tetragonal WPd2Ag (space group P4/mmm), neutral Ag-on-Pd antisite defect, 32-atom cell by PBEsol => average DOS within approximately ±0.4 eV of the Fermi level 0.528 states/eV per atom